We ran hybrid DFT (HSE06) on AgSF6 (Fm-3m) and found that its atomic volume is 18.1 Å³/atom.